* a-HfO2 with F coverage of 6.7 nm⁻², surface Hf atom (bonded to 3 O and 3 F, and to O of the adsorbate; 2.6 Å below the adsorbate-free surface's top heavy atom) beside intact adsorbed HCOOH, surface coverage 0.84 nm⁻²: PBEsol ΔSCF on r2SCAN+rVV10 geometries (remark: its lab check passed, but had no case like this; one small patch, and a learned potential made the glass; the surface is metastable, as it has a lower form; its calibration, in a metal, may not carry over; at best metastable, as a reacted form is lower; a bond of the surface opens; less sure for a transition metal in a compound) BE(Hf 4f7/2) relative to E_vac of the surface prior to adsorption (single-line experimental calibration) 22.17 eV